Calculated properties

When double perovskite Ba2CoWO6 is calculated with MACE-MPA-0 (machine-learned potential), the K0 is 116 GPa.